crystal	space group	system	method	remark	result
interstitial Sn atom in a-SiOₓ (x = 1.5)	-	charge state 0, averaged over the lowest-energy site in each cell	HSE06 on r²SCAN geometries	not checked against measurements; the glass is a bond-switching model	solution energy (against a free Sn atom) -0.45 eV
amorphous organosilicate dielectric (SiCOH) averaging 0.33 methyl groups per silicon atom (simulated as Si<sub>30</sub>C<sub>10</sub>O<sub>55</sub>H<sub>30</sub>)	-	one Cl2 molecule, min.-energy site, 1 cell, d(center–nearest atom) = 2.61 Å in pristine glass, min. contact d(Cl···H) = 2.73 Å	r²SCAN on r²SCAN+rVV10 geometries	not checked against measurements; the glass is a bond-switching model	solution energy (from the free gas, negative if bound) -0.17 eV
Pd atom dissolved interstitially in amorphous TaN	-	atom relaxed after insertion at the largest voids, unweighted mean over sites	r²SCAN	not checked against measurements; a learned potential made the glass; the glass settled further at some sites	solution energy (against bulk Pd) 0.50 eV
densified form of amorphous SiO<sub>2</sub>	-	one H2 molecule, min.-energy site, 1 cell, d(center–nearest atom) = 2.76 Å in pristine glass, min. contact d(H···O) = 2.47 Å	r²SCAN+rVV10	not checked against measurements; the glass is a bond-switching model	solution energy (from the free gas, negative if bound) -0.10 eV; zero-point correction to the solution energy 0.08 eV
MoC	P-6m2	Cu on Mo's site	PBEsol on r²SCAN geometries	not checked against measurements	solution energy (against bulk Cu and bulk Mo) 4.16 eV
orthorhombic MoN	Pnma, No. 62	Ru substituting for Mo	PBEsol on r²SCAN geometries	not checked against measurements; the perfect host can distort, which makes this less sure	solution energy (against bulk Ru and bulk Mo) 1.90 eV
Ni	Fm-3m	interstitial F, ferromagnetic, most stable site, F next to 4 Ni, F taken from HF with release of H2	PBEsol on rescaled RPBE geometries	not checked against measurements	solution energy (without zero-point energy) 4.66 eV; solution energy (with zero-point energy from RPBE) 4.62 eV
cubic TaC	Fm-3m, No. 225	Zn substituting for Ta	PBEsol on r²SCAN geometries	not checked against measurements	solution energy (against bulk Zn and bulk Ta) 3.80 eV
hydrogenated amorphous silicon, with 10% H (modelled as H12Si108)	-	one H2 molecule, at one cell's lowest site, centred 2.7 Å from the nearest atom of the undisturbed glass, closest contact H to H 2.37 Å	r²SCAN on r²SCAN+rVV10 geometries	not checked against measurements; a learned potential made the glass	solution energy (from the free gas, negative if bound) -0.03 eV
extra sodium atom in compacted amorphous SiO<sub>2</sub>	-	q = +1 e, Fermi level in mid-gap, arithmetic mean over the global-minimum sites of the cells	PBEsol on r²SCAN geometries	not checked against measurements; the glass is a bond-switching model	solution energy (against bulk Na) -1.79 eV; solution energy (against a free Na atom) -2.94 eV
tetragonal WSi<sub>2</sub>	I4/mmm, No. 139	Mg substituting for Si, chemical-potential range limited by precipitation of the pure elements or by vacancies forming spontaneously, without other compounds as competing phases	r²SCAN	not checked against measurements; may not be converged with the cell's size	solution energy (W-rich, Mg from bulk Mg) 0.70 eV; solution energy (Si-rich, Mg from bulk Mg) 1.17 eV
Re atom dissolved interstitially in amorphous Ti<sub>42</sub>C<sub>17</sub>N<sub>41</sub>	-	atom relaxed after insertion at the largest voids, unweighted mean over sites	r²SCAN	not checked against measurements; a learned potential made the glass	solution energy (against bulk Re) 1.26 eV